Computed values

CoNiSi2 (space group Pmn21), (010) surface, 15.5 Å film; r2SCAN; mean distance to the nearest neighbour: 2.252 Å; distance between the film's outermost nuclei: 14.45 Å; shortest distance between two atoms: 2.240 Å
Ga2AlP3 (space group P3m1), (11-20) surface, 7.7 Å film; PBEsol; mean distance to the nearest neighbour: 2.332 Å; distance between the film's outermost nuclei: 6.237 Å; shortest distance between two atoms: 2.318 Å
Al2CuS4 (space group R3m), 2D form, 2 ML; PBE+D3(BJ); mean distance to the nearest neighbour: 2.258 Å; height between the outermost atoms: 20.97 Å; mean spacing of the layers: 11.87 Å
Cd3SSe2 (space group P-3m1), (10-10) surface plane, 3.4 Å slab; PBEsol; mean distance to the nearest neighbour: 2.520 Å; distance between the film's outermost nuclei: 3.136 Å; shortest distance between two atoms: 2.460 Å
As3Ga2In (space group Imm2), (100) surface plane, 4.1 Å slab; LDA; mean distance to the nearest neighbour: 2.420 Å; distance between the film's outermost nuclei: 2.568 Å; shortest distance between two atoms: 2.386 Å
GeNi2 (space group P63/mmc), (10-10) surface plane, 6.9 Å slab; PBEsol; mean distance to the nearest neighbour: 2.339 Å; distance between the film's outermost nuclei: 5.746 Å; shortest distance between two atoms: 2.230 Å
GaP, (110)-oriented slab, t ≈ 8 Å, outermost P atoms replaced with Sb; PBEsol; mean distance to the nearest neighbour: 2.380 Å; height between the outermost atoms: 7.016 Å; distance from a replaced site to the nearest atom of the rest of the film: 2.548 Å
ordered NbSe1.5S0.5, 2D form; PBEsol; mean distance to the nearest neighbour: 2.511 Å; height between the outermost atoms: 3.477 Å; lattice constant a: 6.765 Å; lattice constant b: 11.77 Å; mean distance from S to its 3 nearest neighbours: 2.441 Å; mean distance from Se to its 3 nearest neighbours: 2.592 Å
alpha-Ga, (010) surface plane, 3.9 Å slab; PBE; mean distance to the nearest neighbour: 2.699 Å; distance between the film's outermost nuclei: 1.409 Å; shortest distance between two atoms: 2.699 Å
ordered AlP0.2As0.8 (space group I-4), (100) surface plane, 17.8 Å slab; PBEsol; mean distance to the nearest neighbour: 2.419 Å; distance between the film's outermost nuclei: 17.10 Å; shortest distance between two atoms: 2.373 Å
ordered NiGe0.5Si0.5 (space group P21/m), (001) surface plane, 11.3 Å slab; PBEsol; mean distance to the nearest neighbour: 2.287 Å; distance between the film's outermost nuclei: 10.21 Å; shortest distance between two atoms: 2.250 Å
orthorhombic CMo2, (001) surface plane, 5.2 Å slab; PBE; mean distance to the nearest neighbour: 2.043 Å; distance between the film's outermost nuclei: 3.357 Å; shortest distance between two atoms: 2.037 Å
Y2C electride (space group R-3m), (11-20) surface, 9.0 Å film; PBE; mean distance to the nearest neighbour: 2.341 Å; distance between the film's outermost nuclei: 7.145 Å; shortest distance between two atoms: 2.287 Å
rutile O2Sn, (100) surface plane, 4.8 Å slab; r2SCAN; mean distance to the nearest neighbour: 2.010 Å; distance between the film's outermost nuclei: 4.441 Å; shortest distance between two atoms: 2.003 Å
ordered PbS0.5Se0.5 (space group P3m1), (11-20) surface plane, 8.4 Å slab; PBEsol; mean distance to the nearest neighbour: 2.788 Å; distance between the film's outermost nuclei: 6.119 Å; shortest distance between two atoms: 2.738 Å
AgInLi2 (space group F-43m), (110) surface plane, 9.2 Å slab; PBEsol; mean distance to the nearest neighbour: 2.736 Å; distance between the film's outermost nuclei: 7.254 Å; shortest distance between two atoms: 2.699 Å
YAlO3 (space group R-3c), (11-20) surface, 10.5 Å film; PBEsol; mean distance to the nearest neighbour: 1.933 Å; distance between the film's outermost nuclei: 9.773 Å; shortest distance between two atoms: 1.818 Å
PdSi (space group Pmmn), (001) surface plane, 20.0 Å slab; PBEsol; mean distance to the nearest neighbour: 2.443 Å; distance between the film's outermost nuclei: 18.12 Å; shortest distance between two atoms: 2.365 Å
In4As3Sb (space group P3m1), (11-20) surface, 6.7 Å film; PBE; mean distance to the nearest neighbour: 2.686 Å; distance between the film's outermost nuclei: 5.265 Å; shortest distance between two atoms: 2.636 Å
Fe2NiRu (space group P4/mmm), (110) surface plane, 4.2 Å slab; PBE; mean distance to the nearest neighbour: 2.442 Å; distance between the film's outermost nuclei: 2.268 Å; shortest distance between two atoms: 2.423 Å
ordered TiGe0.5Si1.5 (space group C2), (100) surface plane, 8.5 Å slab; PBE; mean distance to the nearest neighbour: 2.558 Å; distance between the film's outermost nuclei: 6.583 Å; shortest distance between two atoms: 2.507 Å
ordered Zr0.5Ti0.5Ge (space group Amm2), (010) surface plane, 7.7 Å slab; PBE; mean distance to the nearest neighbour: 2.697 Å; distance between the film's outermost nuclei: 6.139 Å; shortest distance between two atoms: 2.643 Å
Cu2P2Zr (space group P-3m1), (0001) surface plane, 18.3 Å slab; PBEsol; mean distance to the nearest neighbour: 2.328 Å; distance between the film's outermost nuclei: 15.86 Å; shortest distance between two atoms: 2.190 Å
ordered ZrCoP0.5Sb0.5 (space group R3m), (11-20) surface plane, 4.2 Å slab; PBE; mean distance to the nearest neighbour: 2.333 Å; distance between the film's outermost nuclei: 2.620 Å; shortest distance between two atoms: 2.222 Å